First-principles data

Calculations on the vacancy-hafnium pair (V_{In}–Hf_{In}) in bixbyite indium(III) oxide (Ia-3, cubic) (charge -2, on the In site with 6 O at 2.18 Å and the In site with 6 O at 2.13 to 2.23 Å, atom: O with 3 In at 2.04 to 2.13 Å, 2.5 Å from the defect) with PBEsol ΔSCF on r2SCAN geometries (remark: such values missed their lab check) yield an O 1s core-level binding energy shift from the defect-free crystal of -1.43 eV.
With PBEsol ΔSCF on HSE06 geometries, we obtain for an O atom (bonded to 2 Si at 1.62 to 1.64 Å with an angle of 136°; 2.9 Å from the defect's centre; 6.3 Å into the amorphous SiO2 from the interface) at an O vacancy with added NH (charge 0; 6.3 Å into the amorphous SiO2 from the interface) in a stack of amorphous InGaZnO4 with an amorphous SiO2 overlayer (model #2) (remark: atoms' shifts narrowly missed their lab check; one small model of the interface) an O 1s core-level shift relative to the same atom in the defect-free structure of -0.20 eV, an initial-state contribution to the O 1s core-level shift relative to the same atom without the defect of -0.13 eV and a ΔE_B^final(O 1s), screening term only, vs. the same atom without the defect of -0.07 eV.
Calculations on an O atom (bonded to 3 Al at 1.73 to 2.07 Å; 4.2 Å into the amorphous Al2O3 from the interface) in a stack of a-Al2O3-coated a-In3GaZn2O8 with HSE06 ΔSCF (remark: atoms' shifts narrowly missed their lab check; one small model of the interface; includes this model's interface dipole) yield an O 1s CLS vs. mean BE inside a-In3GaZn2O8 of 0.37 eV.
With LAK ΔSCF on r2SCAN geometries, we obtain for an O atom (neighbours Ga at 1.86 Å (which has 4 O), Ga at 1.99 Å (4 O), Zn at 2.00 Å (4 O), In at 2.38 Å (5 O); 2.38 Å from the defect) at an O vacancy holding one H (charge +1; as H on metal; the missing O was bonded to 2 In and 1 Ga; nearest metals Ga at 1.8 Å, In at 2.1 Å, In at 2.2 Å, Ga at 3.1 Å and Ga at 3.2 Å) in amorphous multicomponent oxide with In, Ga and Zn cations in a mole ratio of 1:3:2 (remark: not checked against measurements; a learned potential made the glass; without the cell's charged background, about 0.2 eV higher per unit of positive charge) an O 1s BE shift vs. mean O BE of the defect-free film of 0.56 eV.